Calculated properties

crystal, symmetry, method, electronic DOS in a window of about ±0.2 eV centered on the Fermi energy [states/eV per atom], average electron speed at the Fermi level [10⁵ m/s]
B2 RuSc, #221, rSCAN, 0.829, 5.723